Computed values

We ran r2SCAN+rVV10 on a bilayer of GaSe-type Ga2SSe (S-Ga-Ga-Se from the bottom) on GaSe-type Ga2SSe (Se-Ga-Ga-S from the bottom) with its upper layer shifted 5/12 of the cell's long diagonal from AbbA AbbA stacking (sites lettered from the bottom, anions in capitals, AbbA BccB is at 1/3) (remark: not checked against measurements) and found that its stacking energy relative to AbbA BccB is 8.65 meV per unit cell, its interlayer distance between facing atomic planes is 3.221 angstrom and its potential step (top vacuum minus bottom vacuum) is -1.9 mV.

We ran rev-vdW-DF2 on a bilayer of GaSe-type GaInTe2 (Te-Ga-In-Te from the bottom) on GaSe-type GaInTe2 (Te-In-Ga-Te from the bottom) in AbbA AbbA stacking (sites lettered from the bottom, anions in capitals) (remark: not checked against measurements; sensitive to the choice of valence shells) and found that its stacking energy relative to AbbA BccB is 100.02 meV per unit cell and its interlayer distance between facing atomic planes is 4.215 angstrom.

We ran optB86b-vdW on a bilayer of GaSe-type In2SeTe (Se-In-In-Te from the bottom) in AbbA AbbA stacking (sites lettered from the bottom, anions in capitals) (remark: not checked against measurements; sensitive to the choice of valence shells) and found that its stacking energy relative to AbbA BccB is 105.27 meV per unit cell and its interlayer distance between facing atomic planes is 3.927 angstrom.

We ran HSE06-D3(BJ) on r2SCAN+rVV10 geometries on a parallel bilayer of GaSe-type AlSe on GaSe in AbbA CaaC stacking (sites lettered from the bottom, anions in capitals, strained to a common lattice) (remark: not checked against measurements; sensitive to the layer spacing, which this method didn't relax) and found that its stacking energy relative to AbbA BccB is -0.61 meV per unit cell.

When an eclipsed parallel GaS bilayer (AbbA AbbA stacking) (at +2% biaxial strain, sites lettered from the bottom, anions in capitals) is calculated with optB86b-vdW (remark: not checked against measurements), the stacking energy relative to AbbA BccB is 71.57 meV per unit cell and the interlayer distance between facing atomic planes is 3.731 angstrom.